DFT results

| formula | symmetry | method | result |
|---|---|---|---|
| KCu2VSe4 | Ama2 | r2SCAN | hole mass (along a) 0.87 m_e; hole mass (along c) 1.1 m_e; hole mass (along b) 1.9 m_e |
| C9H11N3S2 | P-1 | r2SCAN+rVV10 | hole mass (at 24° from [1−10]) 5.5 m_e; hole mass (at 20° from [111]) 11 m_e; hole mass (at 3° from [11−1]) 18 m_e |
| Na2Hg(CO3)2 | R-3 | r2SCAN | hole mass (in the ab plane) 3.2 m_e; hole mass (along c) 8.7 m_e |
| GdAu2(SO4)4 | C2/m | r2SCAN | hole mass (along b) 2.9 m_e; hole mass (at 10° from [101]) 3.2 m_e; hole mass (at 8° from [10−1]) 35 m_e |
| LuTeAt | Pmmn | r2SCAN+rVV10 | hole mass (along a) 0.21 m_e; hole mass (along b) 0.53 m_e; hole mass (along c) 3.5 m_e |
| K2Zn2MnTe4 | C2/m | r2SCAN+rVV10 | hole mass (along b) 0.20 m_e; hole mass (at 25° from [101]) 41 m_e |
| Ba2TeF2 | I4/mmm | r2SCAN+rVV10 | hole mass (in the ab plane) 0.58 m_e |
| CrSbS3 | Pnma | r2SCAN+rVV10 | hole mass (along a) 0.57 m_e; hole mass (along b) 0.81 m_e; hole mass (along c) 1.6 m_e |
| LiRaYS3 | Cmcm | r2SCAN | hole mass (along c) 0.75 m_e; hole mass (along a) 1.3 m_e; hole mass (along b) 1.3 m_e |
| Fe2(HPO3)F2 | Pnma | r2SCAN+U | hole mass (along b) 8.5 m_e; hole mass (along c) 21 m_e |
| InRhCl6 | C2 | r2SCAN+rVV10 | hole mass (at 7° from the normal to the bc plane) 1.6 m_e; hole mass (at 7° from c) 2.2 m_e; hole mass (along b) 13 m_e |
| LiTlCdTe2 | C2/m | r2SCAN+rVV10 | hole mass (at 19° from a) 0.67 m_e; hole mass (at 19° from the normal to the ab plane) 0.92 m_e; hole mass (along b) 1.8 m_e |
| C15H17ClN2 | P-1 | r2SCAN+rVV10 | hole mass (at 2° from a) 3.5 m_e; hole mass (at 5° from c) 36 m_e |
| K3BiNi2O6 | C2/m | r2SCAN+U | hole mass (at 8° from [10−1]) 4.4 m_e; hole mass (along b) 16 m_e; hole mass (along [101]) 27 m_e |
| In2SnS4 | Cmcm | r2SCAN | hole mass (along a) 0.21 m_e; hole mass (along b) 0.73 m_e; hole mass (along c) 1.3 m_e |
| Na3CrSiO4(CO3) | P2_1/m | r2SCAN+U | hole mass (along b) 21 m_e; hole mass (along a) 38 m_e |
| TlAuThTe3 | Cmcm | r2SCAN+rVV10 | hole mass (along a) 0.37 m_e; hole mass (along c) 1.3 m_e; hole mass (along b) 5.4 m_e |
| Rb2Pt3US6 | Fmmm | r2SCAN | hole mass (along b) 5.5 m_e; hole mass (along c) 6.4 m_e; hole mass (along a) 9.0 m_e |
| AlB12H12 | P-1 | r2SCAN+rVV10 | hole mass (at 13° from [101]) 4.7 m_e; hole mass (at 16° from [10−1]) 11 m_e; hole mass (at 6° from the normal to the ac plane) 46 m_e |
| ordered Ba0.8Ca0.2ZrO3 | P4/mmm | r2SCAN | hole mass (in the ab plane) 2.0 m_e; hole mass (along c) 7.8 m_e |
| SiO2 | Cc | r2SCAN | hole mass (at 4° from c) 1.4 m_e; hole mass (along b) 6.6 m_e; hole mass (at 4° from the normal to the bc plane) 18 m_e |
| Cd2FeSbO6 | R3 | r2SCAN+U | hole mass (in the ab plane) 5.4 m_e; hole mass (along c) 6.5 m_e |
| RbKNaBi | P63mc | r2SCAN+rVV10 | hole mass (in the ab plane) 1.5 m_e; hole mass (along c) 3.6 m_e |
| Rb2Mg(CO3)2 | R-3m | r2SCAN | hole mass (in the ab plane) 1.5 m_e |
| Ca2V(HPO4)2(PO4)·H2O | C2/c | r2SCAN+U | hole mass (along [101]) 5.2 m_e |
| GeNb2O6 | C2/c | r2SCAN | hole mass (at 31° from the normal to the bc plane) 0.73 m_e; hole mass (at 31° from c) 3.6 m_e; hole mass (along b) 11 m_e |
| Cu3MgV4O14 | P1 | r2SCAN | hole mass (at 4° from a) 14 m_e; hole mass (at 3° from the normal to the ac plane) 21 m_e; hole mass (at 17° from the normal to the ab plane) 27 m_e |
| CsLi2P | Pmmn | r2SCAN+rVV10 | hole mass (along a) 0.32 m_e; hole mass (along b) 0.89 m_e |
| Ba2GeSe4 | P2_1/m | r2SCAN+rVV10 | hole mass (along b) 0.21 m_e; hole mass (at 4° from the normal to the bc plane) 3.3 m_e; hole mass (at 4° from c) 5.5 m_e |
| Rb5SiO4(OH) | C2/m | r2SCAN | hole mass (at 3° from the normal to the bc plane) 9.2 m_e; hole mass (along b) 30 m_e; hole mass (at 3° from c) 31 m_e |
| Pr2TmCuS5 | Cmc2_1 | r2SCAN | hole mass (along a) 0.36 m_e; hole mass (along c) 1.3 m_e; hole mass (along b) 5.9 m_e |
| BiZnO2Cl | P21/m | r2SCAN+rVV10 | hole mass (along b) 0.96 m_e; hole mass (at 6° from c) 1.9 m_e; hole mass (at 6° from the normal to the bc plane) 5.7 m_e |